## ordered Zr0.5Ti0.5O2 (space group No. 29), (100) surface
DFT-r2SCAN results
γ_surf: 1.2 J m⁻²

## BaCdInBi2 (space group No. 119), (103) surface
r2SCAN+rVV10 results
remark: perhaps lowered by a distortion
γ_surf: 0.3 J m⁻²

## ordered Ta0.5Nb0.5O2 (space group No. 4), (011) surface
DFT-r2SCAN results
remark: may be polar
γ_surf: 1.3 J m⁻²

## NiPd2 (space group No. 62), (210) surface
DFT-r2SCAN results
γ_surf: 1.5 J m⁻²

## Ru2P (diruthenium phosphide) (space group No. 225), (211) surface
DFT-r2SCAN results
γ_surf: 2.0 J m⁻²

## TlCd3O(OH)4F3 (space group P1), (100) surface
r2SCAN+rVV10 results
remark: may be polar
γ_surf: 0.9 J m⁻²

## VCrCo2Si2 (space group P21/m), (20-1) surface
DFT-r2SCAN results
γ_surf: 2.5 J m⁻²

## V2Cr2GaAl (space group P3m1), (12-32) surface
DFT-r2SCAN results
γ_surf: 2.3 J m⁻²